First-principles data

- Mn2FeAl in Pmmm, #47: r2SCAN interband ε2 at 3 eV 14, interband ε2 at 5 eV 7.4